r²SCAN with spin–orbit coupling gives n-type carriers in orthorhombic AsRuSb (space group No. 31) (remark: The undoped crystal's own electrons and holes change the coefficient by 10 μV/K or more up to 10¹⁹ per cm³ at 600 K and up to 10²⁰ at 900 K, and the second set's often at heavier doping and lower temperature too. Those values, of which some even have their sign reversed, hang on the gap, and on giving electrons and holes the same relaxation time. r2SCAN usually makes a gap too narrow. HSE06 gives these bands a gap of 0.72 eV) a highest power factor over relaxation time (with a coefficient of at least 100 microvolt per K, 600 K) of 28 ×10¹⁰ W/(m K² s).
r²SCAN with spin–orbit coupling predicts that mobile holes (h⁺) in rhombohedral strontium stannate (SrSnO$_3$) (space group No. 167) has a Seebeck coefficient at 600 K (doping 1e+18 per cm³) of 778 μV/K, a Seebeck coefficient at 600 K (doping 1e+19 per cm³) of 580 μV/K, a Seebeck coefficient at 600 K (doping 1e+20 per cm³) of 383 μV/K and a Seebeck coefficient at 600 K (doping 1e+21 per cm³) of 194 μV/K.
DFT (r2SCAN) gives Sr2PbO4 (space group Pbam) an isochoric specific heat at 298 K of 0.335 J/(g K).
DFT (r2SCAN) gives tetragonal CsF$_5$K$_2$Pd (space group No. 127) a static dielectric constant of 6.4.
DFT (r2SCAN) predicts that ZrF4 (space group P42/m) (at 600 K) has a frequency below which heat is carried in 100 nm grains (50%) of 76 cm-1 and a frequency below which heat is carried in 100 nm grains (90%) of 180 cm-1.
DFT (r2SCAN) predicts that trigonal N$_2$SeTh$_2$ (space group No. 164) (at 600 K) has a median speed (heat carriers along the worst direction) of 1.6 km/s and a median lifetime (heat carriers along the worst direction) of 15 ps.
DFT (r2SCAN) predicts that monoclinic lanthanum zirconate (La$_2$Zr$_2$O$_7$) (space group No. 12) (at 300 K) has a frequency below which heat is carried (50%) of 45 cm-1 and a frequency below which heat is carried (90%) of 160 cm-1.
HSE06 with spin–orbit coupling gives n-type carriers in orthorhombic Al$_4$GaSb$_5$ (space group No. 44) a highest power factor over relaxation time (300 K) of 19 ×10¹⁰ W/(m K² s), a highest power factor over relaxation time (600 K) of 58 ×10¹⁰ W/(m K² s) and a highest power factor over relaxation time (900 K) of 98 ×10¹⁰ W/(m K² s).
PBEsol with spin–orbit coupling gives La3Ir2B2N3 (space group I4/mmm) a resistivity rise at 300 K of 0.42 % per K, a resistivity at 77 K of 5.2 μΩ cm, a resistivity of 8nm wire along best of three axes at 300 K of 62 μΩ cm, a current weighted mean free path at 300 K of 7.2 nm, a Drude lifetime at 300 K of 14 fs and an electronic thermal conductivity by Wiedemann Franz at 300 K of 16 W/(m K).
r²SCAN+rVV10 predicts that monoclinic guanidinium hexafluorosilicate (SiC$_2$N$_6$H$_{12}$F$_6$) (space group No. 12) has an isochoric specific heat at 298 K of 1.20 J/(g K).
PBEsol+U predicts that tetragonal Ba$_2$Cu$_3$O$_6$Y (space group No. 123) has a highest polar longitudinal frequency of 648 cm-1.
DFT (r2SCAN) predicts that tetragonal AgF$_6$MgY (space group No. 102) (remark: signs depend on the cell's orientation) has a piezoelectric stress coefficient (e15) of -0.04 C/m², a piezoelectric stress coefficient (e31) of -0.06 C/m² and a piezoelectric stress coefficient (e33) of 0.13 C/m².
DFT (r2SCAN) gives marcasite iron(II) disulfide (space group No. 58) a highest phonon frequency of 460 cm-1, a mean phonon frequency of 324 cm-1, a Debye temperature of the mean phonon frequency of 622 K, a widest phonon gap of 0 cm-1, a zero point energy of 60.3 meV/atom and an isochoric specific heat at 298 K of 0.507 J/(g K). Experiment gives FeS2 (Pa-3) a Debye temperature of 645 K (calorimetric, from T^3 region of heat capacity).
r²SCAN+rVV10 gives SiSeS (space group Ima2) a formation energy of -0.61 eV per atom.
DFT (r2SCAN) predicts that langasite-type Ge$_2$La$_3$O$_{14}$SbZn$_3$ (remark: signs depend on the cell's orientation) has a second-harmonic coefficient (d11) of -2.69 pm/V.
HSE06 with spin–orbit coupling gives n-type carriers in monoclinic palladium disulfide (PdS$_2$) (space group No. 12) a Seebeck coefficient at 300 K (doping 1e+18 per cm³) of -545 μV/K, a Seebeck coefficient at 300 K (doping 1e+19 per cm³) of -348 μV/K, a Seebeck coefficient at 300 K (doping 1e+20 per cm³) of -164 μV/K and a Seebeck coefficient at 300 K (doping 1e+21 per cm³) of -53 μV/K.
HSE06 with spin–orbit coupling predicts that electrons in YbIn2Se4 (space group Cccm) has a Seebeck coefficient at 600 K (doping 1e+18 per cm³) of -615 μV/K, a Seebeck coefficient at 600 K (doping 1e+19 per cm³) of -423 μV/K, a Seebeck coefficient at 600 K (doping 1e+20 per cm³) of -231 μV/K and a Seebeck coefficient at 600 K (doping 1e+21 per cm³) of -66 μV/K.
DFT (r2SCAN) gives orthorhombic Ag$_2$GeK$_2$S$_4$ (space group No. 70) a nearest neighbours (Ge–S) of 2.23 Å, a nearest neighbours (Ag–S) of 2.41 Å and a nearest neighbours (K–S) of 3.24 Å.
DFT (r2SCAN) predicts that cubic zinc oxide (ZnO) (space group No. 216) has a powder d of 17.6 pm/V, a largest d with pump and harmonic polarised alike of 24.0 pm/V, a refractive index of 2.123 and a Miller ratio of 0.408 pm/V. When ZnO (zincite, P63mc) is measured, the refractive index is 2.013 (at 589 nm).
r²SCAN with spin–orbit coupling gives tetragonal Ag$_2$GeMgSe$_4$ (space group No. 82) (remark: The undoped crystal's own electrons and holes change the coefficient by 10 μV/K or more up to 10¹⁸ per cm³ at 900 K, and the second set's often at heavier doping and lower temperature too. Those values hang on the gap, and on giving electrons and holes the same relaxation time. r2SCAN usually makes a gap too narrow. HSE06 gives these bands a gap of 1.54 eV) a undoped conductivity over relaxation time (a, 600 K) of 0.00035 ×10¹⁸ per Ω m s, a undoped conductivity over relaxation time (a, 900 K) of 0.017 ×10¹⁸ per Ω m s, a undoped conductivity over relaxation time (c, 600 K) of 0.00037 ×10¹⁸ per Ω m s and a undoped conductivity over relaxation time (c, 900 K) of 0.018 ×10¹⁸ per Ω m s.
r²SCAN+U predicts that orthorhombic CoFeO$_5$P (space group No. 62) (at 300 K) has a cubic forces at classical thermal displacements percent of harmonic of 14, a four phonon percent of heat carrying phonons scattering of 12 and a tunnelling percent of conductivity of 14.
DFT (r2SCAN) gives monoclinic AsBeGeP (space group No. 9) (at 300 K) a frequency below which heat is carried (50%) of 66 cm-1 and a frequency below which heat is carried (90%) of 128 cm-1.
r²SCAN+rVV10 gives Cu4HfTe4 (space group I-42m) (at 600 K) a lattice thermal conductivity within one 100 nm grain (a) of 1.2 W/(m K), a lattice thermal conductivity within one 100 nm grain (b) of 1.2 W/(m K) and a lattice thermal conductivity within one 100 nm grain (c) of 1.0 W/(m K).
DFT (r2SCAN) gives Ba4InTaO8 (space group Cmmm) (at 300 K) a frequency below which heat is carried in 100 nm grains (50%) of 63 cm-1 and a frequency below which heat is carried in 100 nm grains (90%) of 317 cm-1.